## rhombohedral CoAuIn₄ (space group R-3m, no. 166), +2.4% biaxial strain in the (10-10) plane, other dimensions held
PBE results
average nearest-neighbor distance: 2.720 angstrom
distance from indium to the closest atom in its first coordination shell: 2.657 angstrom
longest In–neighbour distance in the first coordination sphere: 3.264 angstrom

## cubic InN, +3% uniaxial strain along [110], other dimensions held
PBEsol results
average nearest-neighbor distance: 2.176 angstrom
distance from indium to the closest atom in its first coordination shell: 2.176 angstrom
longest In–neighbour distance in the first coordination sphere: 2.189 angstrom